Experiment gives Co (Fm-3m) a mean surface energy of 2.282 J/m² (high temperature, near melting point). Calculations on the dhcp cobalt (0001) surface (13.9 Å film) with WC (remark: doubtful: it includes the strain energy of another functional's geometry) yield a surface energy σ of 2.4 J/m².